Computed values

a free-standing (011) film of 8 cation layers cut from polar orthorhombic (Pca21) ZrO2, polar axis c, with 3 × (O replaced by 2 F) on each face per 38 Å² cell by r2SCAN+rVV10 (remark: not checked against measurements; includes the effect of the field from its faces' net charge) → excess stress per surface in the direction of the 5.27 Å cell edge (positive values tensile) -1.05 N/m, half the slab's total excess 2D stress perpendicular to the 5.27 Å lattice vector (tensile positive) -1.51 N/m, magnitude of the shear component of the excess stress per face along the 5.27 Å axis 0.03 N/m